Calculated properties

NbO (space group Pm-3m, no. 221), C_O defect, site fraction 1/12 by DFT (PBEsol) => ΔE_sub 4.4 eV
Sc2Zn2O5 (space group R3m), Hf substituting for Sc (5-fold site), 1 in 8 by DFT (PBEsol) => ΔE_sub 1.5 eV
TiNi4Al5 (space group P4/mmm), Zn substituting for Ni (site 2 of 2), 1 in 16 by PET-OMat-S (machine-learned potential) => ΔE_sub 1.4 eV
Cu2ZnSnS4 (space group I-4, no. 82), Si_S defect, site fraction 1/16 by vdW-DF2 (remark: doubtful: it includes the strain energy of another functional's geometry) => ΔE_sub 2.3 eV
Ti2Ge (space group I4/mmm), Pb substituting for Ge, 1 in 10 by PET-OMat-S (machine-learned potential) => ΔE_sub 2.0 eV
Y2GaSnGe (space group P2_1/m, no. 11), Cd_Ga defect, site fraction 1/6 by mBEEF (remark: doubtful: it includes the strain energy of another functional's geometry) => ΔE_sub 0.9 eV
ilmenite LiNbO3, Si_O defect, site fraction 1/24 by HSE06 hybrid DFT => ΔE_sub 7.1 eV
KTlS3 (space group Cc), Te substituting for S (next to 2 S), 1 in 18 by DFT-LDA (remark: doubtful: it includes the strain energy of another functional's geometry) => ΔE_sub 0.2 eV